Computed values

CaY4Mg3Al4Hf4O24 (#82) by r²SCAN => theoretical electronic band gap 5.52 eV